First-principles data

With rev-vdW-DF2, we obtain for the band of the Si-O stretch of OH bonded to Si (one mode per cell) at the reacting site after the step Zr-O-H* + Hf(NMe2)4 → Zr-O-Hf(NMe2)3* + HNMe2 (earlier: ZrCl4 binds at O-H and loses Cl as HCl, then H2O replaces the grafted group's Cl with OH, releasing HCl (three times)) on α-cristobalite SiO2(101) surface with 4.9 single silanol groups per nm² (lateral cell size 1.6 nm²) (remark: not checked against measurements; the product may have lower forms) a surface-normal component of the infrared intensity per cell of 5.2 km/mol.

With r2SCAN+rVV10, we obtain for the band of the antisymmetric N-C stretch of CH3 bonded to N (mixed with the rock of CH3 bonded to N; one mode per cell) at the reacting site after the step SiMe3(NMe2) → SiMe3* + NMe2* on pristine Au(111) (lateral cell size 1.2 nm²) (remark: not checked against measurements; the real surface's full reconstruction is left out; the product may have lower forms) a surface-normal component of the infrared intensity per cell of 0.0 km/mol.

With PBEsol, we obtain for the band of the In-O stretch of OH bonded to Ga and In (mixed with the Ga-O stretch of OH bonded to Ga and In; one mode per cell) at the reacting site before the step O-H* + O-AlMe2* → (O)2AlMe* + CH4 (earlier: AlMe3 monomer binds at O-H and loses Me as CH4) on amorphous InGaZnO4 surface carrying 6.9 × 10¹⁴ OH/cm² (lateral cell size 1.2 nm²) (remark: not checked against measurements; one small patch, and a learned potential made the glass; less sure, as it couples to atoms that were held) a surface-normal component of the infrared intensity per cell of 1.9 km/mol.

Calculations on the band of the Ga-O stretch of O bonded to Ga and Mo (one mode per cell) at the reacting site after the step MoO2Cl2 → MoO2Cl* + Cl* on bare β-Ga2O3(010) (1.4 nm² cell) with rev-vdW-DF2 (remark: not checked against measurements; other bonds also changed, which the equation doesn't show; the product may have lower forms) yield a surface-normal component of the infrared intensity per cell of 4.0 km/mol.